1. TiIrPd2Si4 [Pm]: DFT (r2SCAN) density of states within about 0.2 eV of the Fermi level 0.248 states/eV per atom
2. Ag3Sn [P-6m2, No. 187], under 2.5 GPa pressure: WC density of states within about 0.2 eV of the Fermi level 0.265 states/eV per atom, mean Fermi velocity 12.37 10⁵ m/s
3. AsCa2Cl3P2Si2 [Cm, No. 8]: DFT (r2SCAN) (remark: doubtful: it includes the strain energy of another functional's geometry) formation energy -0.9 eV/atom
4. B3GaN3Sb [Pmm2, No. 25]: optB88-vdW density of states within about 0.2 eV of the Fermi level 0.131 states/eV per atom
5. 2H-CSi [P63mc, No. 186], (0001)-plane biaxial strain: +2%: EDIP (force field) energy relative to the unstrained cell 12.81 meV/atom, mean in-plane stress, positive in tension 9.624 GPa
6. Co2O8WZr [Amm2, No. 38]: LDA+U (remark: not the ground state) net magnetic moment 0.7 μB/atom
7. GeO8Si3 [P-4, No. 81], (001)-plane biaxial strain: +0.5%: PW91 volume 15 Å³/atom
8. Hf2Ti2C3N [R3m]: PET-OMAD-S (machine-learned potential) shear modulus (Hill average) 175.2 GPa, Young's modulus (Hill average) 422.2 GPa, elastic constant C11 466.7 GPa, elastic constant C12 119.9 GPa, elastic constant C13 131.9 GPa, elastic constant C33 444.0 GPa
9. LaO6Y3 [P3m1, No. 156]: MACE-MPA-0 (machine-learned potential) volume 15 Å³/atom
10. Se5TaV [I4mm, No. 107], under 6 GPa pressure: DFT (PBEsol) volume 22 Å³/atom
11. NiSi4Ti2W [Pm, No. 6], (001)-plane biaxial strain: -2.4%: PET-OMat-S (machine-learned potential) energy relative to the unstrained cell 11.97 meV/atom, mean in-plane stress, positive in tension -6.152 GPa
12. MoS2, 2D slab: PBEsol+SOC theoretical band gap 1.7 eV
13. FeS3SeW [P3m1, No. 156]: DFT-LDA net magnetic moment 0.3 μB/atom
14. wurtzite GeSi: PET-OMat-S (machine-learned potential) shear modulus (Hill average) 51.93 GPa, Young's modulus (Hill average) 125.4 GPa, elastic constant C11 146.5 GPa, elastic constant C12 43.28 GPa, elastic constant C13 23.79 GPa, elastic constant C33 168.9 GPa
15. LaO6Sc2Y [P4/mmm, No. 123]: DFT-LDA theoretical smallest direct gap 2.437 eV
16. AsNNb2O [P2/m, No. 10], under 6 GPa pressure: DFT (PBEsol) longest distance from N to its first shell of neighbours 2.027 Å, change in volume -4.249 %